Relaxed structures from a DFT study of Nb on Si's site at the Si core of the basal 90° Shockley partial in SiC (P63mc)

They can include metastable forms and reference structures, such as a clean host or a free molecule. Learned potentials proposed many of the starting structures, and made any amorphous part.

The defect in the dipole's cell (C448NbSi447, net moment 1 μB), relaxed in r2SCAN:
896
Lattice="19.5527 -20.1928 -1.5565 17.7566 20.1928 1.5522 0 0 12.3107" pbc="T T T"
Si 8.973 -2.387 -0.185
C 8.89 -5.505 -0.063
C 17.58 -17.965 -0.013
Si 19.371 -17.341 -0.009
C 19.455 -15.448 -0.01
Si 15.938 -14.796 -0.011
Si 21.243 -14.822 -0.011
C 15.969 -12.905 -0.011
C 21.284 -12.919 -0.013
Si 14.204 -12.277 -0.012
Si 19.512 -12.287 -0.012
Si 24.853 -12.308 -0.02
C 14.204 -10.403 -0.013
C 19.521 -10.394 -0.012
C 24.867 -10.396 -0.015
Si 12.428 -9.792 -0.014
Si 17.742 -9.765 -0.011
Si 28.437 -9.766 -0.016
Si 23.088 -9.75 -0.013
C 12.411 -7.918 -0.019
C 17.72 -7.872 -0.011
C 23.083 -7.833 -0.01
C 28.45 -7.84 -0.009
Si 8.883 -7.354 -0.035
Si 14.17 -7.283 -0.012
Si 19.489 -7.238 -0.01
Si 24.867 -7.181 -0.01
Si 30.242 -7.212 -0.017
C 14.128 -5.406 -0.009
C 19.434 -5.347 -0.009
C 30.275 -5.294 -0.021
C 24.85 -5.234 -0.005
Si 10.644 -4.888 -0.02
Si 5.411 -4.812 -0.021
Si 15.872 -4.748 -0.007
Si 21.199 -4.701 -0.011
Si 26.707 -4.659 0.029
Si 32.095 -4.693 -0.011
C 10.651 -3.057 -0.01
C 5.492 -2.926 -0.019
C 15.768 -2.856 0
C 21.08 -2.805 -0.014
C 32.185 -2.788 -0.017
Si 13.984 -2.254 0.002
Si 3.793 -2.237 0.011
Si 19.255 -2.193 -0.007
Nb 24.77 -2.169 0.032
Si 30.403 -2.116 -0.026
C 13.779 -0.366 0.026
C 19.042 -0.307 -0.004
C 36.015 -0.303 -0.005
C 26.833 -2.795 0.096
C 4.056 -0.344 0.071
Si 5.933 0.244 0.122
Si 11.986 0.228 0.07
Si 27.148 0.514 0.38
Si 9.403 0.204 1.201
C 8.072 -3.028 1.362
Si 25.057 0.537 1.397
C 8.965 2.095 1.412
C 20.233 -17.979 1.533
C 22.119 -15.464 1.529
C 16.806 -15.432 1.527
Si 18.584 -14.807 1.527
Si 23.919 -14.849 1.521
C 13.325 -12.885 1.528
C 18.623 -12.911 1.527
C 23.954 -12.937 1.521
Si 16.856 -12.281 1.526
Si 22.179 -12.292 1.524
C 11.548 -10.412 1.526
C 16.859 -10.398 1.526
C 22.192 -10.39 1.525
C 27.541 -10.409 1.523
Si 9.772 -9.809 1.524
Si 15.083 -9.777 1.527
Si 20.408 -9.76 1.527
Si 25.762 -9.753 1.523
C 9.764 -7.944 1.511
C 15.062 -7.894 1.525
C 20.391 -7.86 1.528
C 25.767 -7.826 1.528
Si 11.529 -7.326 1.526
Si 16.823 -7.256 1.528
Si 22.166 -7.224 1.529
Si 27.564 -7.204 1.542
C 6.258 -5.456 1.516
C 11.508 -5.465 1.529
C 16.77 -5.37 1.531
C 22.113 -5.331 1.529
Si 8.03 -4.877 1.457
Si 13.24 -4.788 1.529
Si 18.523 -4.723 1.531
Si 29.411 -4.666 1.541
C 2.893 -2.87 1.541
C 13.164 -2.897 1.541
C 18.405 -2.83 1.533
Si 6.374 -2.358 1.526
Si 11.393 -2.311 1.525
Si 16.602 -2.215 1.54
Si 21.901 -2.161 1.545
Si 33.132 -2.175 1.53
C 21.665 -0.28 1.535
C 33.367 -0.282 1.502
Si 19.872 0.336 1.545
Si 35.166 0.336 1.525
Si 29.931 0.391 1.525
C 14.376 2.178 1.549
C 19.71 2.227 1.544
Si 5.182 2.798 1.544
Si 10.749 2.757 1.515
Si 16.147 2.823 1.545
Si 21.452 2.881 1.543
Si 31.858 2.892 1.544
C 5.248 4.699 1.535
C 10.686 4.66 1.53
C 16.063 4.714 1.542
C 21.387 4.761 1.548
C 31.92 4.778 1.544
Si 7.056 5.308 1.508
Si 12.467 5.315 1.539
Si 17.833 5.358 1.543
Si 28.423 5.454 1.548
C 7.077 7.23 1.526
C 12.444 7.225 1.54
C 17.796 7.253 1.543
C 23.116 7.286 1.547
C 28.424 7.319 1.543
Si 10.655 7.852 1.537
Si 16.012 7.871 1.543
Si 21.339 7.89 1.545
Si 26.649 7.914 1.548
C 10.661 9.769 1.541
C 16.008 9.765 1.544
C 21.329 9.767 1.543
C 26.643 9.775 1.538
Si 14.231 10.401 1.544
Si 19.558 10.398 1.543
Si 24.867 10.383 1.54
C 14.256 12.307 1.547
C 19.574 12.288 1.544
C 24.866 12.25 1.535
Si 16.044 12.929 1.546
Si 21.349 12.9 1.542
C 16.102 14.824 1.549
C 21.392 14.781 1.543
Si 17.898 15.45 1.549
C 27.586 -5.301 1.564
Si 23.882 -4.679 1.554
C 29.518 -2.77 1.556
Si 27.741 -2.114 1.614
C 11.152 -0.422 1.591
C 1.348 -0.316 1.551
C 16.383 -0.329 1.558
Si 3.154 0.304 1.568
Si 14.563 0.285 1.582
C 3.354 2.196 1.551
C 30.083 2.284 1.559
C 24.905 2.395 1.557
Si 26.658 2.987 1.602
C 26.663 4.843 1.573
Si 23.141 5.407 1.552
C 18.012 17.347 1.555
Si 16.265 17.995 1.552
C 23.698 -2.802 1.662
C 28.162 -0.248 1.736
C 6.745 -0.522 1.758
C 8.277 -0.527 2.472
Si 8.808 -2.358 2.905
Si 8.883 -7.341 3.045
C 8.879 -5.481 3.02
Si 10.617 -4.833 3.049
C 30.827 -0.25 3.018
C 24.396 -0.225 3.007
Si 22.539 0.369 3.05
Si 7.94 2.719 2.971
C 7.953 4.642 3.025
C 17.576 -17.964 3.067
Si 19.367 -17.34 3.07
C 19.452 -15.447 3.067
Si 15.948 -14.782 3.067
Si 21.241 -14.821 3.066
C 15.976 -12.898 3.067
C 21.282 -12.918 3.064
Si 14.207 -12.279 3.068
Si 19.511 -12.286 3.066
Si 24.855 -12.31 3.057
C 14.206 -10.406 3.066
C 19.52 -10.394 3.067
C 24.868 -10.397 3.063
Si 12.431 -9.797 3.064
Si 17.741 -9.766 3.067
Si 23.085 -9.754 3.065
Si 28.437 -9.767 3.067
C 12.417 -7.928 3.059
C 17.719 -7.874 3.067
C 23.078 -7.842 3.067
C 28.452 -7.843 3.08
Si 14.172 -7.285 3.063
Si 19.488 -7.24 3.068
Si 24.863 -7.201 3.07
Si 30.244 -7.213 3.079
C 14.131 -5.407 3.064
C 19.431 -5.35 3.07
C 24.838 -5.292 3.073
C 30.28 -5.298 3.091
Si 5.411 -4.818 3.065
Si 15.871 -4.746 3.07
Si 21.193 -4.701 3.07
Si 32.102 -4.7 3.078
Si 26.633 -4.628 3.074
C 5.498 -2.94 3.072
C 10.574 -2.938 3.055
C 15.764 -2.853 3.077
C 21.052 -2.809 3.08
C 32.209 -2.805 3.087
C 26.586 -2.692 3.071
Si 3.788 -2.247 3.08
Si 13.974 -2.248 3.085
Si 19.244 -2.195 3.079
Si 24.682 -2.104 3.087
Si 30.446 -2.116 3.081
C 13.693 -0.366 3.139
C 3.974 -0.349 3.11
C 19.029 -0.311 3.076
C 36.006 -0.301 3.076
Si 5.766 0.241 3.146
Si 0.507 0.322 3.094
Si 17.234 0.314 3.087
Si 32.569 0.36 3.054
C 6.068 2.132 3.067
C 11.658 2.12 3.086
C 17.061 2.207 3.083
C 22.345 2.255 3.08
C 32.712 2.255 3.077
C 27.525 2.371 3.148
Si 2.488 2.832 3.093
Si 13.448 2.783 3.089
Si 18.815 2.848 3.08
Si 24.065 2.935 3.103
Si 34.486 2.871 3.077
Si 29.275 2.995 3.093
C 13.374 4.681 3.08
C 18.735 4.735 3.082
C 24.025 4.806 3.102
C 29.298 4.848 3.083
Si 9.757 5.279 3.064
Si 15.154 5.336 3.082
Si 20.494 5.381 3.085
Si 25.78 5.444 3.107
Si 31.068 5.434 3.082
C 9.758 7.207 3.074
C 15.121 7.239 3.082
C 20.46 7.268 3.084
C 25.768 7.31 3.091
Si 7.978 7.862 3.069
Si 13.333 7.859 3.081
Si 18.681 7.881 3.082
Si 23.992 7.905 3.086
Si 29.309 7.916 3.082
C 13.334 9.766 3.083
C 18.672 9.767 3.082
C 23.983 9.771 3.08
Si 11.556 10.416 3.081
Si 16.9 10.4 3.082
Si 22.212 10.392 3.081
C 11.575 12.339 3.086
C 16.922 12.298 3.084
C 22.218 12.271 3.08
Si 13.373 12.949 3.085
Si 18.702 12.919 3.084
Si 23.991 12.868 3.074
C 13.422 14.849 3.087
C 18.758 14.808 3.087
Si 20.543 15.428 3.085
Si 15.231 15.466 3.088
C 15.341 17.365 3.09
Si 18.917 17.98 3.095
Si 11.816 0.219 3.187
Si 27.877 0.558 3.443
Si 8.338 0.213 4.293
C 8.058 -3.007 4.496
Si 29.972 0.536 4.474
C 8.794 2.081 4.502
C 20.231 -17.977 4.607
Si 22.038 -17.358 4.611
C 22.119 -15.462 4.603
C 16.804 -15.435 4.606
Si 18.583 -14.809 4.607
Si 23.919 -14.848 4.596
C 13.321 -12.891 4.607
C 18.622 -12.912 4.606
C 23.953 -12.937 4.596
Si 16.856 -12.281 4.607
Si 22.178 -12.293 4.602
C 11.549 -10.412 4.603
C 16.859 -10.397 4.606
C 22.191 -10.392 4.604
C 27.54 -10.414 4.6
Si 9.773 -9.81 4.599
Si 15.083 -9.776 4.605
Si 20.409 -9.759 4.605
Si 25.763 -9.755 4.603
C 9.765 -7.947 4.584
C 15.061 -7.892 4.604
C 20.394 -7.857 4.606
C 25.766 -7.832 4.607
Si 11.527 -7.324 4.589
Si 16.822 -7.256 4.606
Si 22.171 -7.219 4.606
Si 27.551 -7.183 4.613
C 6.259 -5.462 4.597
C 11.506 -5.46 4.582
C 16.768 -5.371 4.609
C 22.126 -5.319 4.606
C 27.543 -5.248 4.625
Si 8.021 -4.869 4.556
Si 13.246 -4.799 4.603
Si 18.521 -4.725 4.61
Si 23.907 -4.666 4.61
Si 29.349 -4.609 4.61
C 2.896 -2.865 4.621
C 13.178 -2.919 4.612
C 18.397 -2.833 4.616
C 23.808 -2.763 4.618
C 29.351 -2.634 4.606
Si 11.412 -2.365 4.625
Si 6.378 -2.299 4.608
Si 16.601 -2.216 4.618
Si 21.94 -2.167 4.604
Si 33.144 -2.176 4.613
C 1.363 -0.316 4.641
C 16.395 -0.33 4.624
C 21.683 -0.288 4.58
C 33.367 -0.282 4.609
Si 14.587 0.287 4.641
Si 19.881 0.331 4.602
Si 35.164 0.338 4.619
Si 25.114 0.398 4.601
C 3.368 2.19 4.635
C 14.391 2.181 4.623
C 19.713 2.224 4.616
C 24.954 2.292 4.634
C 30.14 2.388 4.622
Si 10.68 2.684 4.598
Si 5.202 2.783 4.627
Si 16.154 2.826 4.621
Si 21.455 2.87 4.617
Si 31.891 2.935 4.618
C 10.653 4.619 4.61
C 5.255 4.688 4.615
C 16.067 4.715 4.62
C 21.388 4.756 4.621
C 26.661 4.832 4.649
C 31.94 4.807 4.619
Si 7.063 5.294 4.587
Si 12.45 5.295 4.616
Si 17.835 5.359 4.62
Si 23.136 5.421 4.628
Si 28.424 5.445 4.632
C 7.08 7.222 4.604
C 12.436 7.214 4.618
C 17.797 7.254 4.621
C 23.112 7.294 4.625
C 28.425 7.314 4.623
Si 10.653 7.852 4.614
Si 16.013 7.871 4.62
Si 21.337 7.894 4.622
Si 26.65 7.913 4.627
C 10.661 9.768 4.619
C 16.008 9.766 4.621
C 21.327 9.77 4.62
C 26.643 9.773 4.616
Si 14.232 10.403 4.621
Si 19.558 10.398 4.621
Si 24.869 10.385 4.617
C 14.256 12.31 4.623
C 19.573 12.288 4.622
C 24.867 12.255 4.612
Si 16.045 12.93 4.624
Si 21.348 12.899 4.62
C 16.102 14.825 4.626
C 21.391 14.78 4.621
Si 17.898 15.452 4.627
C 18.011 17.35 4.633
Si 16.262 17.995 4.631
Si 27.388 -2.066 4.673
C 6.593 -0.402 4.687
Si 3.182 0.299 4.667
Si 26.667 2.972 4.676
C 11.021 -0.535 4.835
C 26.89 -0.234 4.798
C 9.48 -0.555 5.513
Si 8.973 -2.387 5.97
C 17.58 -17.965 6.142
Si 19.371 -17.341 6.147
C 19.455 -15.448 6.145
Si 15.938 -14.796 6.145
Si 21.243 -14.822 6.144
C 15.969 -12.906 6.144
C 21.283 -12.919 6.142
Si 14.204 -12.277 6.144
Si 19.512 -12.286 6.143
Si 24.853 -12.309 6.135
C 14.204 -10.403 6.143
C 19.521 -10.394 6.144
C 24.866 -10.398 6.141
Si 12.428 -9.792 6.142
Si 17.742 -9.765 6.144
Si 23.085 -9.753 6.143
Si 28.436 -9.765 6.139
C 12.41 -7.918 6.136
C 17.72 -7.872 6.145
C 23.078 -7.842 6.145
C 28.448 -7.836 6.146
Si 8.883 -7.354 6.12
Si 14.169 -7.284 6.143
Si 19.489 -7.239 6.145
Si 24.862 -7.199 6.146
Si 30.241 -7.21 6.138
C 8.89 -5.505 6.092
C 14.127 -5.407 6.146
C 19.434 -5.348 6.147
C 30.27 -5.293 6.134
Si 10.643 -4.888 6.136
Si 5.411 -4.812 6.134
Si 15.87 -4.748 6.148
Si 21.199 -4.702 6.145
Si 32.091 -4.692 6.144
C 10.651 -3.057 6.146
C 5.493 -2.926 6.136
C 21.077 -2.807 6.143
C 32.175 -2.786 6.14
Si 19.256 -2.195 6.149
Si 30.385 -2.111 6.127
C 24.23 -0.253 6.102
C 30.645 -0.219 6.082
Si 22.483 0.356 6.128
Si 32.5 0.37 6.126
C 11.684 2.121 6.141
Si 7.951 2.723 6.09
C 7.956 4.645 6.125
Si 9.758 5.282 6.144
Si 7.978 7.861 6.147
C 24.834 -5.288 6.15
Si 26.625 -4.621 6.185
C 15.764 -2.858 6.155
C 26.57 -2.686 6.245
Si 13.982 -2.254 6.158
Si 3.793 -2.237 6.166
Si 24.644 -2.108 6.164
C 13.777 -0.367 6.182
C 4.057 -0.344 6.227
C 19.046 -0.31 6.152
C 36.016 -0.303 6.151
Si 11.985 0.228 6.225
Si 0.503 0.324 6.168
Si 17.232 0.313 6.165
C 6.098 2.141 6.183
C 17.061 2.205 6.162
C 22.34 2.251 6.151
C 32.698 2.255 6.156
C 27.512 2.352 6.229
Si 13.46 2.795 6.153
Si 18.818 2.844 6.158
Si 24.06 2.94 6.154
Si 29.266 2.944 6.176
Si 34.481 2.867 6.159
C 13.379 4.688 6.155
C 18.736 4.732 6.159
C 24.023 4.807 6.159
C 29.291 4.817 6.169
Si 15.156 5.339 6.156
Si 20.496 5.376 6.16
Si 25.78 5.441 6.182
Si 31.062 5.423 6.16
C 9.759 7.209 6.152
C 15.123 7.24 6.158
C 20.461 7.265 6.161
C 25.768 7.309 6.168
Si 13.334 7.858 6.156
Si 18.681 7.88 6.16
Si 23.992 7.904 6.163
Si 29.309 7.918 6.16
C 13.336 9.763 6.158
C 18.673 9.767 6.16
C 23.984 9.771 6.157
Si 11.559 10.41 6.159
Si 16.9 10.399 6.16
Si 22.212 10.392 6.159
C 11.582 12.327 6.165
C 16.922 12.298 6.162
C 22.218 12.271 6.158
Si 13.376 12.945 6.165
Si 18.703 12.919 6.162
Si 23.992 12.866 6.153
C 13.429 14.844 6.17
C 18.758 14.81 6.164
Si 20.543 15.431 6.163
Si 15.235 15.465 6.168
C 15.348 17.363 6.172
Si 18.919 17.981 6.175
Si 5.933 0.244 6.278
Si 27.167 0.535 6.529
Si 9.403 0.204 7.356
C 8.072 -3.028 7.518
Si 8.03 -4.878 7.612
Si 25.072 0.545 7.557
C 8.965 2.095 7.568
C 20.232 -17.979 7.689
C 22.119 -15.464 7.684
C 16.805 -15.433 7.683
Si 18.584 -14.807 7.683
Si 23.919 -14.85 7.677
C 13.324 -12.886 7.684
C 18.623 -12.911 7.682
C 23.953 -12.937 7.676
Si 16.855 -12.282 7.682
Si 22.178 -12.293 7.68
C 11.548 -10.413 7.682
C 16.859 -10.398 7.682
C 22.192 -10.392 7.682
C 27.541 -10.412 7.676
Si 9.772 -9.809 7.679
Si 15.083 -9.778 7.682
Si 20.409 -9.76 7.683
Si 25.763 -9.755 7.679
C 9.764 -7.944 7.666
C 15.062 -7.894 7.681
C 20.392 -7.859 7.684
C 25.767 -7.834 7.683
Si 11.529 -7.327 7.681
Si 16.823 -7.256 7.684
Si 22.168 -7.221 7.684
Si 27.556 -7.193 7.687
C 6.258 -5.456 7.671
C 11.507 -5.465 7.684
C 16.769 -5.371 7.686
C 22.12 -5.325 7.685
C 27.566 -5.274 7.699
Si 13.239 -4.788 7.684
Si 18.522 -4.724 7.685
Si 23.896 -4.671 7.682
Si 29.395 -4.661 7.686
C 2.894 -2.87 7.697
C 13.163 -2.897 7.697
C 18.4 -2.832 7.685
C 23.774 -2.778 7.662
C 29.468 -2.764 7.687
Si 6.374 -2.358 7.681
Si 11.393 -2.311 7.681
Si 16.6 -2.216 7.694
Si 21.932 -2.17 7.683
Si 33.131 -2.175 7.68
C 11.151 -0.422 7.747
C 1.348 -0.316 7.707
C 16.381 -0.33 7.711
C 21.684 -0.288 7.682
C 33.365 -0.282 7.657
Si 3.154 0.304 7.723
Si 14.562 0.285 7.737
Si 19.883 0.332 7.693
Si 35.165 0.337 7.68
Si 29.925 0.392 7.682
C 3.353 2.195 7.706
C 14.376 2.178 7.704
C 19.718 2.224 7.696
C 30.081 2.285 7.715
C 24.905 2.394 7.705
Si 5.181 2.797 7.699
Si 10.749 2.757 7.67
Si 16.147 2.823 7.7
Si 21.462 2.87 7.694
Si 31.856 2.892 7.7
C 5.248 4.698 7.69
C 10.686 4.659 7.686
C 16.063 4.714 7.697
C 21.391 4.754 7.7
C 26.663 4.844 7.731
C 31.919 4.778 7.699
Si 7.055 5.307 7.663
Si 12.467 5.315 7.694
Si 17.833 5.358 7.697
Si 23.142 5.408 7.706
Si 28.424 5.454 7.705
C 7.077 7.229 7.682
C 12.443 7.225 7.696
C 17.796 7.253 7.698
C 23.116 7.286 7.702
C 28.425 7.319 7.699
Si 10.655 7.852 7.693
Si 16.012 7.87 7.698
Si 21.34 7.891 7.699
Si 26.65 7.914 7.704
C 10.66 9.769 7.697
C 16.009 9.765 7.699
C 21.329 9.768 7.697
C 26.643 9.775 7.694
Si 14.232 10.4 7.699
Si 19.559 10.398 7.699
Si 24.867 10.383 7.695
C 14.258 12.306 7.702
C 19.574 12.288 7.7
C 24.866 12.25 7.69
Si 16.046 12.929 7.702
Si 21.349 12.9 7.697
C 16.104 14.823 7.705
C 21.392 14.781 7.698
Si 17.899 15.45 7.705
C 18.014 17.347 7.711
Si 16.267 17.995 7.708
Si 27.672 -2.101 7.761
Si 26.659 2.988 7.759
C 6.745 -0.522 7.913
C 28.153 -0.245 7.897
C 8.276 -0.527 8.627
Si 8.808 -2.358 9.061
C 24.401 -0.226 9.15
Si 7.94 2.719 9.127
C 17.576 -17.964 9.221
Si 19.367 -17.34 9.225
C 19.452 -15.447 9.222
Si 15.947 -14.784 9.223
Si 21.241 -14.821 9.221
C 15.975 -12.899 9.222
C 21.282 -12.918 9.22
Si 14.206 -12.28 9.224
Si 19.51 -12.286 9.221
Si 24.855 -12.31 9.213
C 14.206 -10.406 9.222
C 19.52 -10.394 9.222
C 24.868 -10.397 9.219
Si 12.431 -9.797 9.22
Si 17.741 -9.766 9.222
Si 23.085 -9.754 9.22
Si 28.437 -9.767 9.216
C 12.417 -7.928 9.215
C 17.719 -7.874 9.223
C 23.078 -7.842 9.222
C 28.451 -7.843 9.223
Si 8.883 -7.341 9.201
Si 14.172 -7.285 9.218
Si 19.488 -7.24 9.223
Si 24.862 -7.199 9.22
Si 30.244 -7.213 9.227
C 8.878 -5.481 9.175
C 14.131 -5.407 9.219
C 19.432 -5.35 9.225
C 24.837 -5.291 9.217
C 30.279 -5.297 9.233
Si 5.411 -4.818 9.22
Si 10.617 -4.832 9.204
Si 15.871 -4.746 9.225
Si 21.195 -4.702 9.223
Si 32.102 -4.7 9.226
Si 26.632 -4.631 9.228
C 5.498 -2.94 9.228
C 10.573 -2.938 9.211
C 15.765 -2.853 9.232
C 21.057 -2.81 9.214
C 32.204 -2.805 9.229
C 26.586 -2.698 9.236
Si 3.788 -2.247 9.236
Si 13.975 -2.248 9.24
Si 19.247 -2.195 9.222
Si 24.678 -2.107 9.157
Si 30.44 -2.117 9.216
C 19.029 -0.312 9.222
C 36.005 -0.302 9.231
C 30.82 -0.25 9.172
Si 0.507 0.322 9.249
Si 17.234 0.314 9.238
Si 22.54 0.368 9.202
Si 32.565 0.36 9.208
C 6.068 2.132 9.222
C 11.658 2.12 9.241
C 17.061 2.207 9.235
C 22.345 2.255 9.237
C 32.71 2.254 9.233
Si 2.488 2.832 9.248
Si 13.448 2.783 9.244
Si 18.815 2.848 9.231
Si 34.485 2.87 9.232
C 7.953 4.642 9.181
C 13.374 4.681 9.235
C 18.735 4.734 9.234
C 29.296 4.844 9.24
Si 9.757 5.278 9.22
Si 15.154 5.336 9.237
Si 20.494 5.381 9.235
Si 31.067 5.432 9.238
C 9.758 7.207 9.23
C 15.121 7.239 9.237
C 20.46 7.268 9.237
C 25.768 7.31 9.247
Si 7.978 7.861 9.224
Si 13.333 7.859 9.237
Si 18.681 7.881 9.236
Si 23.992 7.904 9.241
Si 29.309 7.916 9.238
C 13.334 9.765 9.238
C 18.673 9.767 9.237
C 23.983 9.771 9.235
Si 11.557 10.415 9.236
Si 16.9 10.4 9.238
Si 22.212 10.392 9.236
C 11.576 12.338 9.238
C 16.923 12.297 9.24
C 22.218 12.271 9.236
Si 13.373 12.948 9.238
Si 18.703 12.919 9.24
Si 23.991 12.868 9.229
C 13.423 14.848 9.239
C 18.759 14.808 9.242
Si 20.543 15.428 9.24
Si 15.231 15.466 9.242
C 15.34 17.365 9.243
C 13.693 -0.366 9.294
C 3.974 -0.349 9.265
Si 5.766 0.241 9.301
Si 11.816 0.219 9.342
C 27.519 2.363 9.308
Si 24.063 2.937 9.255
Si 29.271 2.99 9.25
C 24.025 4.806 9.256
Si 25.779 5.444 9.264
Si 18.918 17.98 9.25
Si 27.857 0.545 9.61
Si 8.338 0.213 10.448
C 23.745 -2.775 10.623
Si 29.965 0.528 10.634
C 9.765 -7.946 10.739
Si 11.528 -7.324 10.744
C 11.506 -5.46 10.737
Si 8.021 -4.869 10.711
Si 23.894 -4.66 10.737
C 8.058 -3.007 10.651
C 29.389 -2.641 10.741
Si 21.923 -2.159 10.741
C 21.663 -0.282 10.725
Si 19.87 0.334 10.75
C 8.794 2.081 10.658
Si 7.063 5.295 10.743
C 20.231 -17.977 10.762
Si 22.038 -17.358 10.766
C 22.119 -15.462 10.759
C 16.804 -15.435 10.762
Si 18.583 -14.809 10.762
Si 23.919 -14.848 10.752
C 13.321 -12.893 10.762
C 18.622 -12.912 10.761
C 23.953 -12.936 10.752
Si 16.855 -12.281 10.762
Si 22.179 -12.292 10.758
C 11.549 -10.413 10.759
C 16.859 -10.398 10.762
C 22.192 -10.39 10.76
C 27.54 -10.41 10.754
Si 9.773 -9.81 10.754
Si 15.083 -9.776 10.76
Si 20.409 -9.759 10.761
Si 25.762 -9.752 10.758
C 15.061 -7.892 10.759
C 20.393 -7.858 10.762
C 25.766 -7.824 10.762
Si 16.822 -7.256 10.761
Si 22.17 -7.22 10.761
Si 27.559 -7.195 10.76
C 6.259 -5.462 10.752
C 16.769 -5.37 10.764
C 22.122 -5.324 10.763
C 27.563 -5.277 10.763
Si 13.246 -4.799 10.758
Si 18.523 -4.724 10.764
Si 29.362 -4.617 10.757
C 2.895 -2.865 10.776
C 13.179 -2.919 10.768
C 18.404 -2.831 10.766
Si 11.412 -2.365 10.781
Si 6.378 -2.299 10.764
Si 16.604 -2.215 10.771
Si 33.142 -2.176 10.763
Si 27.458 -2.094 10.821
C 6.594 -0.402 10.843
C 1.363 -0.316 10.797
C 16.396 -0.329 10.777
C 33.366 -0.283 10.762
Si 3.182 0.299 10.822
Si 14.588 0.287 10.795
Si 35.163 0.337 10.773
Si 25.091 0.397 10.759
C 3.368 2.19 10.79
C 14.392 2.181 10.778
C 19.706 2.227 10.769
C 24.949 2.296 10.784
C 30.136 2.38 10.778
Si 10.68 2.684 10.754
Si 5.202 2.783 10.783
Si 16.154 2.826 10.775
Si 21.445 2.881 10.769
Si 31.888 2.931 10.774
Si 26.663 2.969 10.835
C 10.653 4.619 10.765
C 5.255 4.688 10.77
C 16.068 4.716 10.774
C 21.384 4.762 10.773
C 26.66 4.83 10.806
C 31.938 4.804 10.775
Si 12.45 5.295 10.771
Si 17.836 5.359 10.774
Si 23.135 5.42 10.783
Si 28.423 5.443 10.788
C 7.08 7.222 10.759
C 12.436 7.214 10.773
C 17.798 7.254 10.775
C 23.112 7.293 10.78
C 28.424 7.312 10.779
Si 10.653 7.852 10.769
Si 16.013 7.871 10.775
Si 21.337 7.893 10.777
Si 26.65 7.912 10.782
C 10.661 9.768 10.773
C 16.008 9.766 10.776
C 21.327 9.769 10.775
C 26.643 9.773 10.772
Si 14.232 10.403 10.776
Si 19.557 10.398 10.776
Si 24.868 10.384 10.773
C 14.256 12.31 10.778
C 19.573 12.288 10.778
C 24.867 12.255 10.767
Si 16.045 12.93 10.778
Si 21.348 12.899 10.776
C 16.102 14.824 10.78
C 21.391 14.779 10.777
Si 17.898 15.452 10.782
C 18.011 17.35 10.787
Si 16.262 17.995 10.785
C 11.021 -0.535 10.991
C 26.864 -0.274 10.974
C 9.48 -0.555 11.668
C 30.651 -0.223 12.238
Si 7.951 2.723 12.245
C 24.144 -0.158 12.257
Si 0.502 0.324 12.323
Si 17.23 0.314 12.32
Si 22.425 0.394 12.28
Si 32.502 0.368 12.281
C 6.098 2.141 12.339
C 11.685 2.121 12.297
C 17.059 2.206 12.317
C 22.313 2.279 12.308
C 32.699 2.254 12.311
Si 13.46 2.795 12.308
Si 18.815 2.846 12.313
Si 24.051 2.933 12.312
Si 29.262 2.938 12.332
Si 34.481 2.867 12.314
C 7.957 4.645 12.28
C 13.379 4.688 12.31
C 18.735 4.733 12.314
C 24.021 4.804 12.315
C 29.29 4.813 12.325
Si 9.758 5.282 12.299
Si 15.157 5.339 12.312
Si 20.494 5.379 12.316
Si 25.778 5.44 12.337
Si 31.06 5.421 12.316
C 9.759 7.21 12.307
C 15.123 7.24 12.313
C 20.46 7.267 12.316
C 25.767 7.308 12.323
Si 7.978 7.862 12.301
Si 13.334 7.858 12.311
Si 18.681 7.881 12.315
Si 23.992 7.904 12.319
Si 29.309 7.917 12.315
C 13.336 9.763 12.313
C 18.672 9.767 12.315
C 23.983 9.77 12.313
Si 11.558 10.411 12.313
Si 16.899 10.4 12.316
Si 22.211 10.391 12.314
C 11.581 12.328 12.317
C 16.921 12.298 12.317
C 22.218 12.27 12.313
Si 13.375 12.946 12.319
Si 18.702 12.919 12.317
Si 23.992 12.865 12.308
C 13.427 14.845 12.322
C 18.758 14.81 12.319
Si 20.543 15.431 12.318
Si 15.234 15.465 12.321
C 15.347 17.363 12.324
Si 18.918 17.981 12.33
C 27.508 2.337 12.384
